Formula; System; Functional; Remark; Result
Cl substituting for Al at the Σ5 (210)[001] symmetric tilt grain boundary in L12 Al3Sc; 2.68 solute atoms per nm²; r²SCAN; the solute changed the boundary's structure; "nearest-neighbor Cl-Al distance (shortest) 2.37 Å; nearest-neighbor Cl-Sc distance (shortest) 2.73 Å; normal expansion relative to the clean grain boundary 0.26 Å"
contact between Al-terminated and Al2-terminated (110) faces of theta-phase CuAl2 with 8.2 chlorine atoms per square nanometer in between; layers listed bottom to top, close-packed directions aligned; r²SCAN; an idealized interface; "nearest-neighbor Cl-Al distance (shortest) 2.26 Å; nearest-neighbor Cl-Cu distance (shortest) 3.55 Å"